Zn3YAs3 (No. 194) by r²SCAN -> effective mass of electrons in the (001) plane 0.38 m_e, effective mass of electrons along the crystallographic c axis 1.7 m_e
PdNiO3 (No. 15) by r2SCAN+U -> me* at 2° from a 1.4 m_e, me* along b 1.6 m_e, electron effective mass in a direction tilted 2 degrees from the perpendicular to the ab plane 4.0 m_e
WAc2N4 (No. 12) by r²SCAN -> me* at 10° from a 0.32 m_e, me* along b 0.44 m_e, electron effective mass in a direction tilted 10 degrees from the perpendicular to the ab plane 1.0 m_e
C7H4AsF7N4S3 (No. 2) by r2SCAN+rVV10 -> me* at 5° from a 1.8 m_e, electron effective mass m* along a direction tilted 6° from the reciprocal axis b* 14 m_e